DFT results

SnSc$_2$SrO$_6$ (R3), at 4 GPa
functional: r2SCAN
volume per atom: 12.6 A^3/atom